CrNi5C2N2 (#8) by DFT (PBEsol) => average bond length from Cr to its 4 closest atoms 1.935 Å, average bond length from Ni to its 4 closest atoms 2.019 Å